Simulation summary

1. bare (0001)-oriented cobalt surface, surface Co atom (bonded to 9 Co, and to B and Cl of the adsorbate; 0.1 Å above the adsorbate-free surface's top heavy atom; one of 3 alike) beside intact adsorbed BCl3, adsorption density 1.19 nm⁻²: r2SCAN on r2SCAN+rVV10 geometries (remark: at best metastable, as a reacted form is lower) Bader charge of Co (ground state) 0.09 e, Bader charge of Co (with the core hole, counting its charge) -0.01 e, local spin moment of Co (ground state) 1.67 μB, local spin moment of Co (with the core hole) 0.43 μB
2. pristine monoclinic HfO2(-111), Co atom (in C11H10Co2O5; bonded to 5 C and Co) of the adsorbed product of the step CCTBA → CO* + C11H10Co2O5* (CCTBA dissociates at its Co-C bond), adsorption density 0.76 nm⁻²: r2SCAN on r2SCAN+rVV10 geometries (remark: the product may have lower forms) Bader charge of Co (ground state) 0.53 e, Bader charge of Co (with the core hole, counting its charge) 0.37 e, adsorbate's gain of Bader electrons with the core hole (which overstates the charge transfer) 0.18